Calculated properties

* Mn₃Co₃Zn (space group R-3, rhombohedral): r2SCAN meta-GGA ΔE_f -0.11 eV atom⁻¹
* CsFeTiO4 (space group Ima2): r2SCAN+U mean atomic volume 19.7 Å³ per atom